{"formula": "Ru4Sc5La", "sg": "P4/mmm", "xc": "DFT (r2SCAN)", "average La Bader charge [e]": -0.21, "average Sc Bader charge [e]": 1.41, "average Ru Bader charge [e]": -1.71}